zirconium thallium carbide MAX phase | r2SCAN | imaginary part of the interband dielectric function at 3 eV: 11 | imaginary part of the interband dielectric function at 5 eV: 9.9
AgPd5Ca6 (Cmmm, orthorhombic) | r2SCAN | imaginary part of the interband dielectric function at 3 eV: 4.8 | imaginary part of the interband dielectric function at 5 eV: 3.5